First-principles data

Formula & System & Method & ²⁵Mg quadrupolar coupling constant C$_{Q}$ [MHz] & η & Voronoi spin population of the atom [electrons] \\
\hline
rock-salt MgO & Nb$_{\mathrm{Mg}}$ center, charge +2, spin 1/2, about D4h symmetry, nucleus: Mg with 6 O at 2.05 to 2.15 Å, 3.04 Å from the atom with the most spin, mean of 4 alike & HSE & -1.66 & 0.72 & 0.003 \\